Computed values

orthorhombic HfPtSi (Pnma), (001) surface plane, 11.2 Å thick layer
functional: vdW-DF2
remark: doubtful: it includes the strain energy of another functional's geometry
γ_surf: 1.83 J m⁻²